Calculated properties

formula & symmetry & case & method & remark & result & expt. \\
\hline
AuSn8Sb & C222 & at 2 GPa & DFT-PBE & doubtful & DOS near E$_F$ (about ±0.2 eV) 0.538 states/eV per atom & - \\
SrPbHf2O6 & Amm2 & - & DFT-PBEsol & - & mass density 9.066 g/cm3; mean distance to the closest neighbouring atom 2.148 angstrom; a-axis lattice constant 4.122 angstrom; unit-cell edge length b 8.159 angstrom; lattice parameter c 8.145 angstrom; ⟨d⟩ from the Sr site to its 8 NNs 2.769 angstrom & - \\
NbW$_3$SSe$_7$ & P3m1 & +2% uniaxial strain along [1-100] & PBE+D3(BJ) & doubtful & DOS near E$_F$ (about ±0.4 eV) 0.214 states/eV per atom & - \\
monoclinic sodium hydroxide & - & +2% biaxial strain in the (001) plane & DFT (r2SCAN) & - & lowest Γ-point phonon frequency excluding acoustic modes (imaginary reported as negative) -270.8 cm⁻¹; average ε$_∞$ 2.235; direction-averaged n(0) 1.495 & unstrained NaOH (orthorhombic, Cmcm): refractive index = 1.47 (at 589 nm, middle principal value) \\
ZrSnSe$_4$ & C2/m & - & r2SCAN+D3(BJ) & - & min. Se–1NN distance 2.685 angstrom; distance from Se to its farthest first-shell neighbor 2.762 angstrom & - \\
monoclinic silver orthovanadate & - & -1.5% biaxial strain in the (001) plane & DFT (r2SCAN) & - & strain perpendicular to the (001) plane 1.698 % & - \\
ZrNbTa$_2$Si$_4$ & Pmmm & - & DFT-PBEsol & - & mass density 8.588 g/cm3; mean distance to the closest neighbouring atom 2.602 angstrom; a-axis lattice constant 3.609 angstrom; unit-cell edge length b 4.664 angstrom; lattice parameter c 7.563 angstrom; ⟨d⟩ from the Ta site to its 12 NNs 2.854 angstrom & - \\
SnGeSb4Te8 & - & sheet & rSCAN & doubtful & electron affinity 4.92 eV & - \\
half-Heusler LiZnAs & F-43m & - & vdW-DF-C09 & - & lowest Γ-point phonon frequency excluding acoustic modes (imaginary reported as negative) 208.1 cm⁻¹ & - \\
Ag$_3$Cu$_3$Sn$_2$ & Pm & +2% uniaxial strain along [001] & DFT (r2SCAN) & - & volume 16.6 Å³ per atom & - \\
ordered ZnGa$_{1.75}$Al$_{0.25}$ & Amm2 & - & PET-OMat-S (machine-learned potential) & - & lowest Γ-point phonon frequency excluding acoustic modes (imaginary reported as negative) -29.35 cm⁻¹ & - \\
CdBeTiPb$_2$ & P4/nmm & - & DFT-PBE & doubtful & DOS near E$_F$ (about ±0.2 eV) 0.761 states/eV per atom; degree of spin polarisation around E$_F$ -16.23 %; maximum local spin moment 0.444 μ_B & - \\
NbZrO$_4$ & P$\bar{4}$m2 & - & MACE-MPA-0 (machine-learned potential) & - & lowest Γ-point phonon frequency excluding acoustic modes (imaginary reported as negative) 39.23 cm⁻¹ & - \\
ordered WS$_{1.5}$Se$_{0.5}$ & - & isolated sheet, -1.5% uniaxial strain along a shortest lattice vector & DFT (LDA) & doubtful & electron effective mass m* 0.55 m_e & - \\
HgTe & F-43m & - & PET-OMAD-S (machine-learned potential) & - & arithmetic mean of the Voigt and Reuss shear moduli 8.69 GPa; Hill Young's modulus E$_H$ 24.21 GPa; elastic stiffness c11 42.36 GPa; elastic stiffness c12 34.84 GPa; elastic stiffness c44 15.08 GPa; ν$_{VRH}$ 0.392 & shear modulus = 14.6 GPa (290 K, Hill average from single-crystal stiffnesses), Young's modulus = 39.4 GPa (290 K, Hill average from single-crystal stiffnesses), C11 = 54.8 GPa (zincblende, 290 K), C12 = 38.1 GPa (zincblende, 290 K), C44 = 21.23 GPa (single crystal, 298 K), Poisson's ratio = 0.35 (290 K, Hill average from single-crystal stiffnesses) \\
InSe & Pnma & - & DFT (LDA) & - & volume 25.0 Å³ per atom & - \\